tetragonal Fe2CoAl (P4/mmm), [110]–[001] shear strain: +3% by PBEsol -> electronic DOS in a window of about ±0.2 eV centered on the Fermi energy 0.934 states/eV per atom, average Fermi velocity 2.428 10⁵ m/s, spin polarisation of the electronic states near the Fermi level -59.83 %, largest local magnetic moment (spin contribution) 1.944 μB, elastic strain energy 4.345 meV atom⁻¹, shear stress τ 4.111 GPa